DFT results

formula, space group, method, polycrystalline shear wave velocity [km s⁻¹], Debye temperature from elastic constants [K]
hafnium germanate, Cmmm, LDA, 3.852, 580.6